DFT results

We ran RPBE//rev-vdW-DF2 on the reaction MoCl4* + SiI3* → MoCl3* + SiClI3* on Si-terminated tetragonal MoSi2(112) (remark: the surface itself rearranges; further bonds break past the saddle) and found that its activation barrier from the separately adsorbed reactants is 0.65 eV.
When one Kr atom in amorphous Si-O-C network in which 9% of the atoms are C and none are H (model stoichiometry Si42C10O64) is calculated with PBE0-D3(BJ) on r2SCAN+rVV10 geometries (remark: not checked against measurements; the glass is a bond-switching model), the barrier to permeation (highest point of the easiest path through the glass, relative to the free gas, median over 5 cells) is 1.30 eV and the barrier to diffusion (highest point of the easiest path through the glass, relative to the lowest site, median over 5 cells) is 1.65 eV.
We ran rev-vdW-DF2 on the reaction cyclo[CCCHCHCHCH]* → CHCHCHCHCC* on Mo/N-terminated β-Mo2N(001) (remark: not checked against measurements) and found that its reaction energy (each species adsorbed separately) is 0.38 eV.
When the reaction Al(CH3)2Cl* → Al(CH3)2* + Cl* on Al/Rh-terminated RhAl(110) is calculated with harmonic transition-state theory on RPBE//rev-vdW-DF2, the log10 of the forward rate constant in s⁻¹ (200 °C) is 11.5, the log10 of the forward rate constant in s⁻¹ (300 °C) is 11.7, the log10 of the forward rate constant in s⁻¹ (400 °C) is 11.9, the log10 of the backward rate constant in s⁻¹ (300 °C, per site at unit coverages) is 12.1 and the log10 of the reaction probability per collision from the gas (300 °C) is -2.1.
We ran HSE06//r2SCAN+rVV10 on the removal of one surface atom as H2O(g) on initially bare monoclinic ZrO2 (-111) surface at a HBr coverage of 5.3 nm⁻² (1.33 nm² surface cell) (remark: not checked against measurements; a rebuilt layer, which a real surface needn't reach; an upper bound) and found that its removal energy (at the easiest site found, with any ligands taken from the surface) is 1.14 eV.
We ran PBE0-D3(BJ)//ωB97X-D3(BJ) on the gas-phase dissociative ionization e⁻ + Ta(NtBu)(NEt2)3 → Ta(NtBu)(NEt2)2 + NEt2⁺ (rearranged) + 2 e⁻ (remark: not checked against measurements) and found that its thermochemical threshold energy at 0 K is 9.03 eV.
We ran HSE06 (partly with r2SCAN force constants) + T-matrix and Boltzmann transport on Y on In's site in zinc-blende InAs (F-43m) (neutral, 1e20 defects/cm³) (remark: the same calculation in r2SCAN missed its lab check) and found that its mean phonon-defect scattering rate from the force-constant change alone (0.5 THz) is 0.21 ns⁻¹, its mean phonon-defect scattering rate from the force-constant change alone (1 THz) is 7.7 ns⁻¹, its mean phonon-defect scattering rate from the force-constant change alone (1.5 THz) is 68 ns⁻¹ and its mean phonon-defect scattering rate from the force-constant change alone (2 THz) is 25 ns⁻¹.
When the reaction SiHCl2* → SiHCl* + Cl* on Si-terminated tetragonal WSi2(112) is calculated with harmonic transition-state theory on rev-vdW-DF2 (remark: this method missed its lab check on barriers; the surface itself rearranges), the log10 of the forward rate constant in s⁻¹ (200 °C) is 6.7, the log10 of the forward rate constant in s⁻¹ (300 °C) is 7.7, the log10 of the forward rate constant in s⁻¹ (400 °C) is 8.3 and the log10 of the backward rate constant in s⁻¹ (300 °C, per site at unit coverages) is 3.9.
We ran B3LYP-D4/C-PCM on the third transition state of the Si-Ge bond rupture mechanism in the wet etching of SiGe by aqueous OH⁻ (cluster model SiH2F-GeH3) (3 further explicit waters, etchant at 1 mol/L, associative path; at this point: H transfer) and found that its Si-Ge distance (bond to the leaving group) is 4.188 Å and its magnitude of the imaginary frequency is 1175 cm-1.
We ran HSE06 on r2SCAN+rVV10 geometries on a free-standing (011) slab of polar orthorhombic (Pca21) HfO2 with 8 cation layers (polar c axis, F⁻ adsorption on the positive face and F-for-O substitution on the negative face, 1 of each per 37 Å² surface cell) (remark: not checked against measurements) and found that its surface energy (mean of both faces, relative to the crystal and free HF and H2O at 0 K) is 0.91 J/m2, its energy relative to the bulk monoclinic (P21/c) phase and free HF and H2O at 0 K is 335.1 meV per cation, its energy of the crystal that it was cut from relative to the bulk monoclinic (P21/c) phase is 72.4 meV per cation and its vacuum level at the polarization's positive face minus that at its negative face is 2.24 eV.
When HfCl4 adsorbed on Ru(0001) precovered with one monolayer of H in threefold fcc hollows (1.01 nm² supercell) is calculated with r2SCAN+rVV10, the shortest distance from the molecule's Cl to the surface's Ru is 3.91 Å and the net Bader charge of the adsorbed molecule is -0.02 e.
When a Zn atom (bonded to 5 O at 2.00 to 2.14 Å) in a-In–Ga–Zn–O with cation ratio In:Ga:Zn = 5:1:6 (defect-free, melt-quenched sample 4) is calculated with r2SCAN with semicore states (remark: such values missed their lab check; a learned potential made the glass), the quadrupole coupling C_Q of ⁶⁷Zn is -11.2 MHz.